PET-MAD-S 1.6 (machine-learned potential) gives a sheet of Ge2SSe (-1% biaxial strain in its plane) (remark: doubtful: it relaxed to a cell whose proportions differ from the given one's by over 8%; without LO-TO splitting) a top optical phonon of 332 cm⁻¹.
PBE predicts that orthorhombic Nb1 Si8 Ta2 Ti1 (C222) has a longest distance from Ti to its first shell of neighbours of 3.249 Å.
PBEsol gives Y2Mn2O7 (Fd-3m) a hole mass (harmonic mean over directions) of 1.953 m_e and a largest spin moment on one atom of 2.775 μB.
PBEsol gives rhombohedral C1 Hf2 N1 (R-3m) (-3% biaxial strain in (0001), no Poisson relaxation) a mean distance to the nearest neighbour of 2.226 Å, a shortest distance from N to its first shell of neighbours of 2.240 Å and a longest distance from N to its first shell of neighbours of 2.240 Å.
PBE+D3(BJ) predicts that trigonal Hf1 S2 Se2 W1 (P3m1) has an energy of formation of -0.97 eV per atom.
PET-MAD-S 1.6 (machine-learned potential) gives an atomically thin sheet of Mo1 O6 Te1 (with the lattice vectors of WMoO6) (remark: without LO-TO splitting) a top optical phonon of 1003 cm⁻¹.
vdW-DF-cx predicts that cubic Ni2 Zr1 (Fd-3m) (remark: without LO-TO splitting) has a top optical phonon of 305 cm⁻¹.
r2SCAN predicts that monoclinic O8 Ti3 Zr1 (P2) ([001] axis strained uniaxially by +0.8%) has a theoretical smallest direct gap of 3.131 eV.
LAK gives TlVCGe (R3m) (remark: doubtful: it includes the strain energy of another functional's geometry) an energy of formation of 0.97 eV per atom.
PW91 predicts that KMgSb (P4/nmm) (-4.5% biaxial strain in the (001) plane) (remark: doubtful) has a hole mass (harmonic mean over directions) of 0.468 m_e.
PET-MAD-S 1.6 (machine-learned potential) predicts that monoclinic Ir3 O8 W1 (C2/m) (remark: without LO-TO splitting) has a top optical phonon of 752 cm⁻¹.
LDA gives trigonal Al1 N3 Sc1 Y1 (P3m1) a theoretical band gap of 0.28 eV.